DFT results

HSE run on La₃AlO₆ [Pnma] finished: formation energy per atom = -3.42 eV per atom